First-principles data

With r2SCAN+rVV10 shifted to the HSE06 gap, we obtain for C$_{14}$H$_{10}$N$_{2}$O$_{5}$Zn (P2/c, no. 13) a n$_{∞}$ of 1.88, an optical permittivity ε$_{opt}$ of 3.53, an index of refraction at 589 nm of 1.99, a long-wavelength refractive-index anisotropy of 0.576, a birefringence (λ = 589 nm) of 0.728 and an Abbe no. of 8.9.
Calculations on Zr$_{4}$O$_{5}$N$_{2}$ (I4cm, no. 108) with r²SCAN yield a bulk elastic modulus of 228 GPa.
With r²SCAN, we obtain for GaRh$_{4}$Sc$_{5}$ (P4/mmm, no. 123) a 400–700 nm absorption cross section per volume of a sphere in water in the small-particle limit of 20 μm²/μm³ and a 700–1350 nm absorption cross section per volume of a sphere in water in the small-particle limit of 5.6 μm²/μm³.
Calculations on La5Sn2Si (Pbam) with r²SCAN yield a density of states at the Fermi level of 0.54 per eV per atom.